Calculated properties

DFT-PBEsol run on ZrTa2B [C2/m] finished: lattice constant a = 4.823 Å, lattice constant b = 8.760 Å, lattice constant c = 3.133 Å, density = 11.64 g/cm³, mean distance to the nearest neighbour = 2.259 Å, mean distance from B to its 6 nearest neighbours = 2.276 Å